Calculations on Ti10ON [P-1] with MACE-MPA-0 (machine-learned potential) yield a heat of formation of -0.81 eV/atom. With PET-MAD-S 1.6 (machine-learned potential), we obtain for ZrNb2V3Ir2 [C2] a heat of formation of -0.43 eV/atom. Calculations on SrCa5S6 [C2/m] with PBEsol yield a heat of formation of -2.21 eV/atom. With HSE06, we obtain for NiNbGe2 [P4/nmm] (remark: doubtful: it includes the strain energy of another functional's geometry) a heat of formation of -0.44 eV/atom. With r²SCAN, we obtain for ordered Cu2Mo0.5W0.5Se4 [I-4m2] (remark: doubtful: it includes the strain energy of another functional's geometry) a heat of formation of -0.41 eV/atom. Calculations on Zr5GaCd2 [I4/mcm] with PBEsol yield a heat of formation of -0.23 eV/atom. Calculations on Ca2CuGe2 [C2/m] with SOGGA (remark: doubtful: it includes the strain energy of another functional's geometry) yield a heat of formation of -0.57 eV/atom. With MACE-MPA-0 (machine-learned potential), we obtain for Sn4SiGe3 [P3m1] a heat of formation of 0.06 eV/atom.